DFT results

Compound & Symmetry & System & Method & Remark & Result \\
\hline
Pb2HgSTe2 & P3m1 & on the lattice of Cd2HgSTe2 & DFT (PBE) & - & elastic constant C11 31.53 GPa; elastic constant C12 36.64 GPa; elastic constant C13 35.26 GPa; elastic constant C33 58.30 GPa; elastic constant C44 -39.91 GPa \\
FeCoNi2 & F-43m & - & PET-OMat-S (machine-learned potential) & - & elastic constant C11 169.8 GPa; elastic constant C12 192.8 GPa; elastic constant C44 146.5 GPa \\
PdSc2SnO6 & P-6m2 & - & MACE-MPA-0 (machine-learned potential) & - & elastic constant C11 170.3 GPa; elastic constant C12 204.3 GPa; elastic constant C13 117.4 GPa; elastic constant C33 192.2 GPa; elastic constant C44 55.11 GPa \\
ThRu2Pb2 & I4/mmm & - & DFT (PBEsol) & doubtful: the cell is unstable against strain in DFT & elastic constant C11 114.9 GPa; elastic constant C12 148.5 GPa; elastic constant C13 105.0 GPa; elastic constant C33 193.0 GPa; elastic constant C44 21.37 GPa \\
Ni2CuIn & F-43m & - & MACE-MPA-0 (machine-learned potential) & - & elastic constant C11 132.5 GPa; elastic constant C12 139.3 GPa; elastic constant C44 77.99 GPa \\
LaCeRu2Sn2 & P-6m2 & - & PET-OMat-S (machine-learned potential) & - & elastic constant C11 79.10 GPa; elastic constant C12 184.0 GPa; elastic constant C13 66.07 GPa; elastic constant C33 59.46 GPa; elastic constant C44 26.86 GPa \\
In & Fm-3m & - & PET-OMat-S (machine-learned potential) & - & elastic constant C11 26.90 GPa; elastic constant C12 38.53 GPa; elastic constant C44 21.21 GPa \\
Ta2CSi & R-3m & - & PET-OMAD-S (machine-learned potential) & - & elastic constant C11 250.9 GPa; elastic constant C12 151.8 GPa; elastic constant C13 181.0 GPa; elastic constant C33 304.8 GPa; elastic constant C44 -39.19 GPa \\
TiGe & F-43m & - & SevenNet-0 (machine-learned potential) & doubtful: the cell is unstable against strain in DFT & elastic constant C11 38.93 GPa; elastic constant C12 40.25 GPa; elastic constant C44 -11.44 GPa \\
YGaN2 & R-3m & - & DFT (PBE) & doubtful: the cell is unstable against strain in DFT & elastic constant C11 295.4 GPa; elastic constant C12 133.9 GPa; elastic constant C13 85.86 GPa; elastic constant C33 325.3 GPa; elastic constant C44 53.15 GPa \\
PbHgSeTe & P3m1 & - & r2SCAN meta-GGA & - & elastic constant C11 42.98 GPa; elastic constant C12 28.69 GPa; elastic constant C13 29.33 GPa; elastic constant C33 40.64 GPa; elastic constant C44 -12.70 GPa \\
CaZn5O6 & P-4m2 & - & rigid-ion Morse (force field) & - & elastic constant C11 196.1 GPa; elastic constant C12 79.24 GPa; elastic constant C13 127.9 GPa; elastic constant C33 152.7 GPa; elastic constant C44 -40.11 GPa \\
NaLiHg2Te2 & P-3m1 & - & PET-OMat-S (machine-learned potential) & - & elastic constant C11 24.75 GPa; elastic constant C12 60.14 GPa; elastic constant C13 11.16 GPa; elastic constant C33 18.70 GPa; elastic constant C44 3.97 GPa \\
CaZnO2 & P-4m2 & - & SevenNet-0 (machine-learned potential) & doubtful: the cell is unstable against strain in DFT & elastic constant C11 154.3 GPa; elastic constant C12 161.4 GPa; elastic constant C13 69.87 GPa; elastic constant C33 41.24 GPa; elastic constant C44 21.89 GPa \\
Re3N2S3 & P-62m & - & PET-OMAD-S (machine-learned potential) & - & elastic constant C11 254.7 GPa; elastic constant C12 331.7 GPa; elastic constant C13 90.14 GPa; elastic constant C33 410.8 GPa; elastic constant C44 53.16 GPa \\
Ag2CoSn & Fm-3m & - & MACE-MPA-0 (machine-learned potential) & - & elastic constant C11 84.01 GPa; elastic constant C12 102.7 GPa; elastic constant C44 44.79 GPa \\